formula; method; E_form [eV/atom]; experiment
ecandrewsite (zinc metatitanate); r2SCAN+U+rVV10; -2.67; formation enthalpy = -309.1 kcal/mol (298 K)